First-principles data

When Ti48B12N40 (amorphous) (melt-quench model) is calculated with LDA on PBEsol geometries (remark: some light atoms bonded to each other; a learned potential made the glass), the density of states at the Fermi energy N(E_F) is 0.44 states/(eV atom).
We ran PBEsol on rescaled r²SCAN geometries on a free-standing 0.65 nm thick (11-20) film of MoP [P-6m2] (4 atomic layers, with 5.6 O atoms/nm² adsorbed in an ordered layer on the top face) (remark: a lower magnetic state may have been missed; functionals differ widely on its moments) and found that its DOS(E_F) normalised by the number of atoms in the conductor is 0.580 states/(eV atom).